Simulation summary

With r2SCAN-D4/SMD//B3LYP-D4 with no outer waters, we obtain for the aqueous conversion of [Zr(C2H3O2)(OH)3(H2O)2] (distorted octahedral, singlet, ligand bound by 1 carboxyl O) to [Zr(C2H3O2)(OH)3(H2O)2] (pentagonal bipyramidal, singlet, ligand bound by 2 carboxyl O) (ligand, in any protonation state: acetate) (remark: not checked against measurements) a ΔG°(25 °C) of 8.8 kJ/mol.
Calculations on the aqueous conversion of [Hf(C2O4)(OH)3(H2O)]⁻ (distorted octahedral, singlet, ligand bound by 2 carboxyl O) to [Hf(C2O4)(OH)3(H2O)2]⁻ (pentagonal bipyramidal, singlet, ligand bound by 2 carboxyl O) (balanced by liquid water; ligand, in any protonation state: oxalate) with ωB97M-V/SMD//B3LYP-D4 with no outer waters (remark: not checked against measurements) yield a ΔG°(25 °C) of 21.7 kJ/mol.
Calculations on the aqueous conversion of [Sn(OH)2(H2O)4]²⁺ (octahedral, singlet) to [Sn(OH)2(H2O)5]²⁺ (pentagonal bipyramidal, singlet) (balanced by liquid water) with ωB97M-V/SMD//B3LYP-D4 with 12 explicit outer waters and a learned potential's vibrations (remark: not checked against measurements; unsure by about 10 kJ/mol) yield a ΔG°(25 °C) of 34.0 kJ/mol.
Calculations on the aqueous conversion of [Hf(HPO4)(H2O)6]²⁺ (dodecahedral, singlet, ligand bound by 2 phosphoryl O, protonated at phosphoryl O) to [Hf(H2PO4)(OH)(H2O)5]²⁺ (pentagonal bipyramidal, singlet, ligand bound by 1 phosphoryl O, protonated at phosphoryl O ×2) (balanced by liquid water; ligand, in any protonation state: phosphate) with ωB97M-V/SMD//B3LYP-D4 with no outer waters (remark: not checked against measurements) yield a ΔG°(25 °C) of 1.0 kJ/mol.
With LC-ωPBE-D3(BJ)/SMD//B3LYP-D4 with no outer waters, we obtain for the aqueous conversion of [Ce(C10H12N2O8)(H2O)2]⁻ (distorted dodecahedral, doublet, ligand bound by 2 amine N and 4 carboxyl O) to [Ce(C10H12N2O8)(H2O)]⁻ (pentagonal bipyramidal, doublet, ligand bound by 2 amine N and 4 carboxyl O) (balanced by liquid water; ligand, in any protonation state: ethylenediaminetetraacetate) (remark: not checked against measurements) a ΔG°(25 °C) of -2.7 kJ/mol.
Calculations on the aqueous conversion of [FeCl(OH)(H2O)4]⁺ (octahedral, sextet) to [FeCl(OH)(H2O)3]⁺ (trigonal bipyramidal, sextet) (any H2O consumed or released counted as liquid water) with ωB97M-V/SMD//B3LYP-D4 with no outer waters (remark: not checked against measurements) yield a ΔG°(25 °C) of 13.7 kJ/mol.
With r2SCAN-D4/SMD//B3LYP-D4 with no outer waters, we obtain for the aqueous conversion of [Hf(C3H6NO2)(OH)3(H2O)] (distorted octahedral, singlet, ligand bound by 1 amine N and 1 carboxyl O) to [Hf(C3H7NO2)(OH)4] (trigonal bipyramidal, singlet, ligand bound by 1 carboxyl O, protonated at amine N) (balanced by liquid water; ligand, in any protonation state: β-alaninate) (remark: not checked against measurements) a ΔG°(25 °C) of 14.1 kJ/mol.
With PBE0-D3(BJ)/SMD//B3LYP-D4 with no outer waters, we obtain for the aqueous conversion of [Zn(C7H5O2)(H2O)5]⁺ (octahedral, singlet, ligand bound by 1 carboxyl O) to [Zn(C7H5O2)(H2O)4]⁺ (octahedral, singlet, ligand bound by 2 carboxyl O) (balanced by liquid water; ligand, in any protonation state: benzoate) (remark: not checked against measurements) a ΔG°(25 °C) of 0.2 kJ/mol.
Calculations on the aqueous conversion of [Ba(H2O)9]²⁺ (capped square antiprismatic, singlet) to [Ba(H2O)8]²⁺ (square antiprismatic, singlet) (balanced by liquid water) with LC-ωPBE-D3(BJ)/SMD//B3LYP-D4 with no outer waters (remark: not checked against measurements) yield a ΔG°(25 °C) of -8.7 kJ/mol.
Calculations on the aqueous conversion of [Co(CH3S)(H2O)5]⁺ (octahedral, quartet, ligand bound by 1 thiol S) to [Co(CH3S)(H2O)4]⁺ (trigonal bipyramidal, quartet, ligand bound by 1 thiol S) (balanced by liquid water; ligand, in any protonation state: methanethiolate) with r2SCAN-D4/SMD//B3LYP-D4 with no outer waters (remark: not checked against measurements) yield a ΔG°(25 °C) of 2.3 kJ/mol.
Calculations on the aqueous conversion of [Cu(HO2)2(H2O)3] (square pyramidal, doublet, ligand bound by 2 O, protonated at O ×2) to [Cu(HO2)2(H2O)2] (square planar, doublet, ligand bound by 2 O, protonated at O ×2) (balanced by liquid water; ligand, in any protonation state: peroxide) with LC-ωPBE-D3(BJ)/SMD//B3LYP-D4 with no outer waters (remark: not checked against measurements) yield a ΔG°(25 °C) of -4.0 kJ/mol.
With r2SCAN-D4/SMD//B3LYP-D4 with no outer waters, we obtain for the aqueous conversion of [Cu(C2H7NO)(OH)(H2O)2]⁺ (square pyramidal, doublet, ligand bound by 1 alcohol OH and 1 amine N, protonated at coordinated alcohol O) to [Cu(C2H6NO)(H2O)2]⁺ (square planar, doublet, ligand bound by 1 alcohol O and 1 amine N) (balanced by liquid water; ligand, in any protonation state: ethanolamine) (remark: not checked against measurements) a ΔG°(25 °C) of -3.8 kJ/mol.
With ωB97M-V/SMD//B3LYP-D4 with no outer waters, we obtain for the aqueous conversion of [In(C10H8N2)(H2O)4]³⁺ (octahedral, singlet, ligand bound by 2 ring N) to [In(C10H8N2)(H2O)5]³⁺ (capped trigonal prismatic, singlet, ligand bound by 2 ring N) (balanced by liquid water; ligand, in any protonation state: 2,2′-bipyridine) (remark: not checked against measurements) a ΔG°(25 °C) of 14.0 kJ/mol.
With LC-ωPBE-D3(BJ)/SMD//B3LYP-D4 with no outer waters, we obtain for the aqueous conversion of [Co(C2H7NO)2(H2O)2]²⁺ (octahedral, quartet, ligand bound by 2 alcohol OH and 2 amine N, protonated at coordinated alcohol O ×2) to [Co(C2H7NO)2(H2O)4]²⁺ (octahedral, quartet, ligand bound by 2 amine N, protonated at alcohol O ×2) (balanced by liquid water; ligand, in any protonation state: ethanolamine) (remark: not checked against measurements) a ΔG°(25 °C) of 52.6 kJ/mol.
Calculations on the aqueous conversion of [Co(C2H3N3)2(H2O)4]²⁺ (octahedral, quartet, ligand bound by 2 ring N, protonated at ring N ×2) to [Co(C2H3N3)2(H2O)3]²⁺ (trigonal bipyramidal, quartet, ligand bound by 2 ring N, protonated at ring N ×2) (balanced by liquid water; ligand, in any protonation state: 1,2,4-triazole) with PBE0-D3(BJ)/SMD//B3LYP-D4 with no outer waters (remark: not checked against measurements) yield a ΔG°(25 °C) of 15.6 kJ/mol.
Calculations on the aqueous conversion of [Ni(C4H4O5)(H2O)5] (octahedral, triplet, ligand bound by 1 carboxyl O, protonated at alcohol O) to [Ni(C4H4O5)(H2O)3] (octahedral, triplet, ligand bound by 1 alcohol OH and 2 carboxyl O, protonated at coordinated alcohol O) (balanced by liquid water; ligand, in any protonation state: L-malate) with ωB97M-V/SMD//B3LYP-D4 with 12 explicit outer waters and a learned potential's vibrations (remark: not checked against measurements; unsure by about 10 kJ/mol) yield a ΔG°(25 °C) of 6.0 kJ/mol.